Q: What does DFT (PBEsol) give for a neutral As self-interstitial in Hf4Sb2AsP (P-3m1, #164) (32 atoms per supercell)?
A: The density of states within about 0.4 eV of the Fermi energy is 0.332 states/eV per atom.

Q: What does DFT (PBEsol) give for a neutral Cu-site vacancy in MgZr4Cu (P4/mmm, #123) (24 atoms per supercell)?
A: The density of states within about 0.4 eV of the Fermi energy is 0.836 states/eV per atom.

Q: What does DFT (PBEsol) give for Nb on the Ti site (site 2 of 2) in Zr2Ti3VC6 (P4/mmm, #123) (1 in every 12 substituted)?
A: The density of states within about 0.4 eV of the Fermi energy is 0.293 states/eV per atom.

Task: estimate the DFT-LDA result for a neutral As-site vacancy in Sc4SiAsS2 (P2/m, #10) (32 atoms per supercell).
Answer: density of states within about 0.4 eV of the Fermi energy 0.367 states/eV per atom

Task: estimate the PBEsol+U result for MoRh2Al (P4/mmm, #123).
Answer: density of states within about 0.4 eV of the Fermi energy 0.372 states/eV per atom

Q: What does HSE06 hybrid DFT give for Ir7Ni (Fm-3m)?
A: The density of states within about 0.4 eV of the Fermi energy is 0.579 states/eV per atom, the spin polarization around the Fermi energy is -19.85 % and the largest local magnetic moment (spin contribution) is 1.308 μ_B.

Q: What does DFT-LDA give for a neutral Y vacancy (14-fold site) in Y6NiIn2 (P-62m) (27-atom cell)?
A: The density of states within about 0.4 eV of the Fermi energy is 1.264 states/eV per atom.

Task: estimate the DFT-LDA result for NbAl8 (R3m, #160) (well-separated dopants).
Answer: density of states within about 0.4 eV of the Fermi energy 0.448 states/eV per atom